DFT results

Zn₆S₅Te in Cm, monoclinic (+1% strain applied along the [010] axis) was studied in HSE06, where its calculated E_gap equals 1.88 eV.

Within LDA, strontium gallate (SrGa₂O₄) in Fd3̄m, cubic is found to have a conduction-band effective mass of 0.28 m_e.

Within PBEsol, In₆GaN₂As₅ in R3m, rhombohedral is found to have a heat of formation of 0.09 eV per atom.

Within HSEsol, AgErS₂ in R3̄m, rhombohedral (remark: doubtful) is found to have a calculated E_gap of 2.83 eV.

PbIn₂S₂Te₂ in R3m, rhombohedral was studied in r2SCAN+rVV10, where its softest optical mode frequency at q = 0 (negative if unstable) equals -58.24 1/cm.

AlSiP in P3m1 (-3% uniaxial strain along [0001]) was studied in r2SCAN, where its lattice parameter along the a axis equals 3.883 Å, its lattice constant c equals 9.234 Å, its theoretical density equals 2.370 g/cm3, its mean NN distance equals 2.312 Å, its shortest Al nearest-neighbour distance equals 2.314 Å and its longest Al bond length in the first coordination shell equals 2.425 Å.

Within MACE-MPA-0+D3(BJ) (machine-learned potential), Lu₂YBiO₆ in R3, rhombohedral (remark: without LO-TO splitting) is found to have a highest optical phonon frequency at Γ of 606 1/cm.

Sr2Zn4AlInSi2 in C2 was studied in PBEsol, where its theoretical density equals 5.315 g/cm3, its mean NN distance equals 2.654 Å, its lattice parameter along the a axis equals 6.003 Å, its lattice constant b equals 11.03 Å, its lattice constant c equals 5.992 Å and its β angle of the conventional unit cell equals 90.67 degrees.